Simulation summary

Formula & Symmetry & Case & measured & Functional & Remark & Result \\
\hline
Ca4 O5 Zn1 & I4/mmm & - & - & PBE & doubtful & hole mass (harmonic mean over directions) 1.115 m_e \\
C1 Ta1 & P63/mmc & - & - & PET-OMAD-S (machine-learned potential) & - & lowest optical phonon at the zone centre (negative if imaginary) 147.1 cm⁻¹ \\
BaCa2S3 & P-3m1 & - & - & PET-OMat-S (machine-learned potential) & - & bulk modulus 50 GPa \\
Co1 Mn2 Ni4 Pt1 & Pmm2 & - & - & r2SCAN & - & density of states within about 0.2 eV of the Fermi level 0.598 states/eV per atom; spin polarisation near the Fermi level -31.39 %; largest spin moment on one atom 3.640 μB \\
ordered Sn0.5Ge0.5 & P63/mmc & - & - & PBE & - & density of states within about 0.2 eV of the Fermi level 0.525 states/eV per atom; mean Fermi velocity 10.53 10⁵ m/s \\
Cd1 Cl6 Pb2 & P3m1 & - & - & PBE0@PBE & - & theoretical smallest direct gap 4.520 eV \\
Ge1 S1 Se1 & - & isolated sheet, in the SnSSe lattice & - & r2SCAN & doubtful & ionization potential 6.64 eV \\
W & Fm-3m & - & - & r2SCAN & - & density of states within about 0.2 eV of the Fermi level 1.242 states/eV per atom; mean Fermi velocity 4.748 10⁵ m/s \\
HfGeO4 & Cmmm & - & - & PBEsol & - & formation energy -2.65 eV/atom \\
3R graphite (C) & - & C2/m symmetry prior to optimization & - & non-SCC DFTB+LJ (tight binding) & doubtful: it includes the strain energy of another functional's geometry & energy relative to the R-3m structure -0.01 meV/atom \\
rhombohedral BiFeO3 & R3c & - & ordered moment 3.75 μB (R3c, for Fe) & r2SCAN & - & largest spin moment on one atom 4.000 μB \\
TiSnS4 & - & sheet & - & PBE & doubtful: the gap is so narrow that the bands may be crossed or inverted & theoretical smallest direct gap 0.712 eV \\